Within DFT-HSE06, ordered Sc0.75Al0.25N (space group Pm-3m, no. 221) (at 8 GPa) is found to have an a-axis lattice constant of 4.362 Å, a density of 4.360 g/cm^3, an average nearest-neighbour interatomic distance of 2.181 Å, a shortest bond length from N to its first coordination sphere of 2.181 Å, a longest N–X distance (X = first-shell neighbor) of 2.181 Å and a volume change of -3.289 %.
SnAuZr6 (space group Pm-3, no. 200) was studied in SG4, where its D(E) averaged from about 0.2 eV below to about 0.2 eV above EF equals 0.552 states/eV per atom.
Ag2AsS3 (space group Imm2, no. 44) (-4.5% biaxial strain in the (100) plane, other dimensions held) was studied in optB88-vdW (remark: doubtful: the average over energy may be far from the value at the Fermi level itself, and can even change the other way), where its D(E) averaged from about 0.2 eV below to about 0.2 eV above EF equals 0.652 states/eV per atom.
luzonite-type In0.25Ga0.75N (+2% uniaxial strain along [110]) was studied in DFT (LDA), where its E(ε) − E(0) equals 3.409 meV per atom and its σ (uniaxial, tension positive) equals 4.618 GPa.
Sc2AgLiTe4 (space group I-4, no. 82) was studied in DFT-PBEsol, where its incompressibility equals 33 GPa.
Within DFT-HSE06, YCu3P (space group I4mm) is found to have a D(E) averaged from about 0.2 eV below to about 0.2 eV above EF of 0.287 states/eV per atom, an isotropic shear modulus μ (Hill approximation) of 43.53 GPa, an aggregate Young's modulus Y (VRH) of 115.3 GPa, an elastic stiffness coefficient c11 of 181.6 GPa, an elastic stiffness coefficient c12 of 64.71 GPa and an elastic stiffness coefficient c13 of 90.91 GPa.
Within DFT-PBEsol, GaSc2YO (space group P4/mmm, no. 123) is found to have an in-plane ρ0 × λ (⊥ c) of 13.53 10⁻¹⁶ Ω m², a ρ × λ parallel to the c axis of 13.07 10⁻¹⁶ Ω m², a Poisson's ratio (Hill) of 0.254, a polycrystalline P-wave velocity of 6.083 km s⁻¹, an aggregate shear-wave velocity VS of 3.492 km s⁻¹ and a ΘD (elastic) of 446.0 K.
Within HSEsol, AlAuZr (space group P6_3/mmc, no. 194) (-3% uniaxial strain along [11-20]) is found to have a lowest q = 0 optical phonon frequency ν_opt (minus sign if imaginary) of -131.8 cm⁻¹.